Computed values

At the r²SCAN level, a Co atom occupying a Ga lattice site (CoGa) in wurtzite gallium nitride in P6₃mc (minimum-energy configuration at every charge state) (remark: not checked against measurements) shows an ε(+/0) − E_v of 0.16 eV, a pressure coefficient of ε(+1/0) − E_V of 0 meV/GPa and a rate of change with pressure of E_C − E_T for the (+1/0) level of 36 meV/GPa. According to r2SCAN+rVV10 + SOC, substitutional defect Mo_Hf in an unsupported 1T-HfS₂ sheet one monolayer thick (remark: such values missed their lab check) has an ε(0/-) − E_v of 0.66 eV, an E_c − ε(0/-) of 0.90 eV and a (0/-1) transition level referenced to vacuum of -5.98 eV. At the HSEsol level, a Co atom occupying a Mg lattice site (CoMg) in rock-salt magnesium oxide (minimum-energy configuration at every charge state) (remark: the spin is unsure; not checked against measurements) shows an ε(+/0) − E_v of 1.96 eV, a pressure coefficient of ε(+1/0) − E_V of 27 meV/GPa and a rate of change with pressure of E_C − E_T for the (+1/0) level of 36 meV/GPa. According to r²SCAN, a P atom occupying an Al lattice site (PAl) in sapphire (alumina) (total magnetic moment 0 μB for q = 0 and 1 μB for q = -1) (remark: this method missed its lab check) has an ε(0/-) − E_v of 5.19 eV and an E_c − ε(0/-) of 1.96 eV. According to HSE, a S atom occupying a F lattice site (SF) in rutile magnesium fluoride in P4₂/mnm (remark: a charge may not be stable; the host's gap may be too narrow; not checked against measurements) has an ε(3+/2+) − E_v of 2.67 eV, an E_c − ε(3+/2+) of 6.79 eV, an ε(2+/+) − E_v of 2.78 eV and an E_c − ε(2+/+) of 6.68 eV. According to r2SCAN+rVV10 with HSE06 band edges + a hydrogenic model with r2SCAN's band mass, Cu at an interstitial site (Cuᵢ) in α-antimony telluride (remark: an unsure finite-size correction; a lower state may be missing; spin-orbit coupling matters here, and is left out; less sure for a partly filled d or f shell; this method missed its lab check) has an ε(+/0) − E_v of 0.43 eV and an E_c − ε(+/0) of 0.00 eV. At the G0W0@r2SCAN + r2SCAN relaxation energies level, substitutional Ba (BaC) in diamond (carbon) (remark: not converged with the cell's size; the host's gap may be too narrow; not checked against measurements) shows an ε(+/0) − E_v of 2.08 eV, an ε(0/-) − E_v of 3.89 eV and an ε(-/2-) − E_v of 4.55 eV. According to HSE, W on Y's site in rhombohedral YOF in R-3m (remark: spin-orbit coupling matters here, and is left out; less sure for a partly filled d or f shell; the host's gap may be too narrow) has an ε(-/2-) − E_v of 5.41 eV and an E_c − ε(-/2-) of 1.22 eV. At the r2SCAN+rVV10 on r2SCAN geometries level, an Ir atom inserted into amorphous SiO₂ (lowest-energy site per supercell, averaged over supercells) (remark: not checked against measurements; a learned potential made the glass) shows an ε(2+/+) − E_v of 1.17 eV, an ε(+/0) − E_v of 2.43 eV and an ε(0/-) − E_v of 4.27 eV. According to G0W0@r2SCAN + r2SCAN relaxation energies, Ru at an interstitial site (Ruᵢ) in CuAu-I AlGaAs₂ (ordered phase of the alloy) (remark: a lower state may be missing; less sure for a partly filled d or f shell; not converged with the cell's size; not checked against measurements) has an ε(2+/+) − E_v of 0.57 eV. At the DD-RSH-CAM level, an As atom occupying a Ta lattice site (AsTa) in anosovite-type tantalum(V) nitride (occupying 8f with 6 N neighbours at an average 2.09 Å) shows an ε(4+/3+) − E_v of 0.72 eV and an E_c − ε(4+/3+) of 1.58 eV. At the HSE level, O_i defect in amorphous In-Zn oxide, cation ratio In:Zn = 5:1 (at a site where it rests at charge 0 as a peroxide ion, with O bonded to In at 2.31 Å, In at 2.36 Å, In at 2.42 Å, and O bonded to Zn at 2.06 Å, In at 2.20 Å, In at 2.39 Å) (remark: a learned potential made the glass; not checked against measurements, and a related check on crystals missed; one site in one model) shows an ε(0/2-) − E_v of 1.72 eV. According to DD-r2SCAN, an As atom occupying a Zn lattice site (AsZn) in zincite (zinc oxide) (minimum-energy configuration at every charge state) (remark: not checked against measurements) has an ε(3+/+) − E_v of 2.12 eV, a pressure coefficient of ε(+3/+1) − E_V of -22 meV/GPa and a rate of change with pressure of E_C − E_T for the (+3/+1) level of 38 meV/GPa. At the HSE06 + a hydrogenic model with r2SCAN's band mass level, Al at an interstitial site (Alᵢ) in zinc-blende indium antimonide in F4̄3m (remark: an unsure finite-size correction; a lower state may be missing; spin-orbit coupling matters here, and is left out; this method missed its lab check) shows an ε(+/0) − E_v of 0.36 eV and an E_c − ε(+/0) of 0.00 eV. At the G0W0@r2SCAN + r2SCAN+rVV10 relaxation energies level, Ru on B's site in h-BN in P63/mmc (remark: less sure for a partly filled d or f shell; a charge may not be stable; an unsure finite-size correction; the host's gap may be too narrow; not converged with the cell's size; not checked against measurements) shows an ε(2+/+) − E_v of 0.37 eV and an ε(2-/3-) − E_v of 5.98 eV. At the r2SCAN+rVV10 with HSE06 band edges level, Cl at an interstitial site (Clᵢ) in rhombohedral bismuth telluride (remark: a lower state may be missing; spin-orbit coupling matters here, and is left out; this method missed its lab check) shows an ε(+/-) − E_v of 0.38 eV and an E_c − ε(+/-) of 0.46 eV. At the HSEsol level, a Li–Sn defect pair (LiZn–SnGa) in monoclinic InGaZnO₄ (IGZO) in P2/m (ordered cation distribution, stable (not metastable) configuration for each charge state) (remark: not checked against measurements) shows an ε(+/0) − E_v of 0.12 eV, a pressure coefficient of ε(+1/0) − E_V of -18 meV/GPa and a rate of change with pressure of E_C − E_T for the (+1/0) level of 41 meV/GPa. At the HSE level, N on O's site in amorphous In-Zn oxide (In:Zn = 1:3) (at an O site originally bonded to Zn at 1.95 Å, Zn at 1.99 Å, Zn at 2.04 Å, In at 2.08 Å) (remark: a learned potential made the glass; not checked against measurements, and a related check on crystals missed; one site in one model; may include the glass's own relaxation) shows an ε(+/-) − E_v of 1.56 eV. At the HSE level, N_O in amorphous In-Ga oxide (In:Ga = 1:1) (O site originally coordinated by two Ga at 1.84 and 1.84 Å and one In at 2.18 Å) (remark: a learned potential made the glass; not checked against measurements, and a related check on crystals missed; one site in one model; includes a lasting rearrangement of the glass) shows an ε(+/-) − E_v of 2.44 eV. At the HISS level, an As–vacancy defect pair (AsSi–VO) in α-quartz silica (spin-polarized, total moment 1 μB at charge state +2 and 0 μB at charge state +1, not the lowest-energy structure but a metastable one at charge state +1) (remark: it has rearranged away from the named sites; an unsure charge correction; this method missed its lab check) shows an ε(2+/+) − E_v of 1.66 eV and an E_c − ε(2+/+) of 7.32 eV. According to G0W0@r2SCAN + r2SCAN relaxation energies, B at an interstitial site (Bᵢ) in monoclinic Al₇GaN₈ in Cm (ordered phase of the alloy) (remark: a lower state may be missing; an unsure finite-size correction; the host's gap may be too narrow; not converged with the cell's size; not checked against measurements) has an ε(3+/2+) − E_v of 2.73 eV. At the r2SCAN+rVV10 level, Sn on S's site in free-standing monolayer SnS (puckered) (remark: an unsure charge correction; such values missed their lab check) shows an ε(-/2-) − E_v of 1.69 eV, an E_c − ε(-/2-) of 0.18 eV and a (-1/-2) transition level referenced to vacuum of -3.27 eV. At the DD-r2SCAN level, an Al–vacancy defect pair (AlSi–VSi) in silicon-I (total magnetic moment 2 μB for q = -1 and 1 μB for q = -2) (remark: the spin is unsure; it has rearranged away from the named sites) shows an ε(-/2-) − E_v of 0.91 eV and an E_c − ε(-/2-) of 0.24 eV. At the DD-RSH-CAM level, Bi on Zr's site in HfZrO4 in Cmmm (remark: spin-orbit coupling matters here, and is left out; this method missed its lab check) shows an ε(+/-) − E_v of 2.86 eV and an E_c − ε(+/-) of 3.59 eV. According to PBEsol on r2SCAN geometries, an Ca atom inserted into amorphous AlN (lowest-energy site per supercell, averaged over supercells) (remark: not checked against measurements; a learned potential made the glass; a charge between them is left out, as it didn't stay on the guest) has an ε(2+/0) − E_v of 1.44 eV. According to r2SCAN with HSE06 band edges, Au at an interstitial site (Auᵢ) in sinoite (disilicon dinitride oxide) (remark: a lower state may be missing; spin-orbit coupling matters here, and is left out; less sure for a partly filled d or f shell; the carriers may be the host's own; the host's gap may be too narrow) has an ε(+/0) − E_v of 3.60 eV, an E_c − ε(+/0) of 3.02 eV, an ε(0/-) − E_v of 3.99 eV and an E_c − ε(0/-) of 2.63 eV. At the r2SCAN with HSE06 band edges + a hydrogenic model with r2SCAN's band mass level, Na on Ge's site in zinc-blende GeSi in F-43m (remark: not converged with the cell's size) shows an ε(0/-) − E_v of 0.03 eV and an E_c − ε(0/-) of 1.06 eV. According to HSE, W on S's site in free-standing monolayer WSSe (Janus 2H) (remark: such values missed their lab check) has an ε(2+/+) − E_v of -0.50 eV, an E_c − ε(2+/+) of 2.74 eV, a (+2/+1) transition level referenced to vacuum of -6.32 eV, an ε(+/0) − E_v of 0.76 eV, an E_c − ε(+/0) of 1.48 eV and a (+1/0) transition level referenced to vacuum of -5.05 eV. According to r2SCAN with HSE06 band edges, Ag on Zr's site in monoclinic ZrO2 in P21/c (remark: less sure for a partly filled d or f shell; the host's gap may be too narrow) has an ε(-/2-) − E_v of 2.26 eV, an E_c − ε(-/2-) of 2.94 eV, an ε(2-/3-) − E_v of 2.94 eV and an E_c − ε(2-/3-) of 2.26 eV. At the r2SCAN with HSE06 band edges + a hydrogenic model with r2SCAN's band mass level, Ir on C's site in 3C-SiC in F-43m (remark: spin-orbit coupling matters here, and is left out; less sure for a partly filled d or f shell) shows an ε(+/0) − E_v of 2.19 eV and an E_c − ε(+/0) of 0.04 eV. At the r²SCAN level, N_O in amorphous In-Ga oxide (In:Ga = 1:2) (at the oxygen site bound to gallium at 1.89 and 2.10 Å and to indium at 2.21 and 2.24 Å prior to defect formation) (remark: a learned potential made the glass; not checked against measurements, and a related check on crystals missed; one site in one model) shows an ε(+/-) − E_v of 1.07 eV. At the HSE level, Mg at an interstitial site (Mgᵢ) in cubic yttrium oxide (remark: a lower state may be missing; the host's gap may be too narrow; this method missed its lab check) shows an ε(2+/+) − E_v of 4.75 eV, an E_c − ε(2+/+) of 0.91 eV, an ε(+/0) − E_v of 4.99 eV and an E_c − ε(+/0) of 0.67 eV.